{"formula": "decomposition of surface-bound SiH2N(CH3)2 to surface-bound N(CH3)2 and SiH2 on silicon-terminated Mo5Si3(110)", "xc": "rev-vdW-DF2", "remark": "this method missed its lab check", "activation barrier relative to the adsorbed reactant [eV]": 0.88}
{"formula": "Mo(NH2)Cl2* → Mo(HCl)(NH)Cl* on the Mo/N-terminated β-Mo2N(001) surface", "xc": "r²SCAN+rVV10//rev-vdW-DF2", "remark": "the same calculation in rev-vdW-DF2 missed its lab check; only an estimate, as no saddle converged", "activation barrier relative to the adsorbed reactant [eV]": 2.41}
{"formula": "reaction C6H6* → CHCHCHCHCHCH* on Mo(110)", "xc": "optB88-vdW//rev-vdW-DF2", "remark": "the same calculation in rev-vdW-DF2 missed its lab check", "activation barrier relative to the adsorbed reactant [eV]": 1.07, "apparent activation barrier, referenced to the gas-phase reactant [eV]": -1.26}
{"formula": "the reaction CH3CHCCCH2* → CH3CCCCH2* + H* on Ru/Si-terminated CsCl-type RuSi(110)", "xc": "optB88-vdW//rev-vdW-DF2", "remark": "the same calculation in rev-vdW-DF2 missed its lab check", "activation barrier relative to the adsorbed reactant [eV]": 1.20, "apparent activation barrier, referenced to the gas-phase reactant [eV]": -1.16}
{"formula": "elementary step SiCl3I* → SiCl3* + I* on the Si-terminated (210) surface of TiSi (cell with b < c < a)", "xc": "rev-vdW-DF2", "remark": "this method missed its lab check", "activation barrier relative to the adsorbed reactant [eV]": 0.19, "apparent activation barrier, referenced to the gas-phase reactant [eV]": -0.66}
{"formula": "the reaction cyclo[CH2CH2CH2CH2CH2CH2]* → cyclo[CH2CH2CH2CH2CH2CH]* + H* on Ru(10-11)", "xc": "RPBE//rev-vdW-DF2", "remark": "the reactant is unbound in this method, so this means little", "activation barrier relative to the adsorbed reactant [eV]": 0.79}
{"formula": "the reaction SiCl3N(CH3)2* → N(CH3)2* + SiCl3* on Si-terminated NiSi2(111)", "xc": "RPBE//rev-vdW-DF2", "remark": "only an estimate, as no saddle converged; further bonds break past the saddle; the reactant is unbound in this method, so this means little", "activation barrier relative to the adsorbed reactant [eV]": 1.25}
{"formula": "CCCC_ad → 2 C2_ad on Al/Co-terminated CoAl(110)", "xc": "optB88-vdW//rev-vdW-DF2", "remark": "the same calculation in rev-vdW-DF2 missed its lab check", "activation barrier relative to the adsorbed reactant [eV]": 1.47}
{"formula": "dissociation step CNH(ad) → NH(ad) + C(ad) on RhSi(011) with silicon termination (MnP-type unit cell with b < a < c)", "xc": "r²SCAN+rVV10//rev-vdW-DF2", "remark": "the same calculation in rev-vdW-DF2 missed its lab check; the barrier may be too low, as DFT didn't follow the whole path", "activation barrier relative to the adsorbed reactant [eV]": 2.48}
{"formula": "H atom transfer from adsorbed HCN to the Al-terminated Al3Ta(110) surface, leaving CN*", "xc": "optB88-vdW//rev-vdW-DF2", "remark": "the same calculation in rev-vdW-DF2 missed its lab check", "activation barrier relative to the adsorbed reactant [eV]": 1.13, "apparent activation barrier, referenced to the gas-phase reactant [eV]": -0.19}
{"formula": "CH3NC* → CH2NC* + H* on Co(0001)", "xc": "rev-vdW-DF2", "remark": "this method missed its lab check", "activation barrier relative to the adsorbed reactant [eV]": 0.98}
{"formula": "reaction Rh(cod)* → Rh(cyclo[CH2CH2CHCHCH2CHCHCH])* + H* on Rh(211)", "case": "cod: 1,5-cyclooctadiene", "xc": "optB88-vdW//rev-vdW-DF2", "remark": "the same calculation in rev-vdW-DF2 missed its lab check", "activation barrier relative to the adsorbed reactant [eV]": 0.66}